DFT (r2SCAN) run on Np4CN3 (space group P4/mmm) finished: E_form = -1.2 eV/atom
DFT (r2SCAN) run on monoclinic HfSc5N4 (space group C2/m, No. 12) finished: E_form = -1.7 eV/atom
DFT (r2SCAN) run on trigonal Zr2O (space group P-31m, No. 162) finished: E_form = -2.0 eV/atom
DFT (r2SCAN) run on KSbO3 (space group Fd-3m) finished: E_form = -1.8 eV/atom
r²SCAN+rVV10 run on rhombohedral InYSe2 (space group R-3m, No. 166) finished: E_form = -1.5 eV/atom
DFT (r2SCAN) run on TmHfN2 (space group R-3m) finished: E_form = -2.1 eV/atom
DFT (r2SCAN) run on orthorhombic Zn5Ag7La (space group Imm2, No. 44) finished: E_form = -0.2 eV/atom
DFT (r2SCAN) run on Zr33Pd2Au10C30 (space group P3) finished: E_form = -0.9 eV/atom
r²SCAN+U run on triclinic VZr11O24 (space group P1, No. 1) finished: E_form = -3.7 eV/atom
r²SCAN+U run on tetragonal HfNiLi2O4 (space group P4122, No. 91) finished: E_form = -2.6 eV/atom
DFT (r2SCAN) run on trigonal ZrHf2C3 (space group P-3m1, No. 164) finished: E_form = -1.1 eV/atom
DFT (r2SCAN) run on orthorhombic SnB2O4 (space group Ama2, No. 40) finished: E_form = -2.1 eV/atom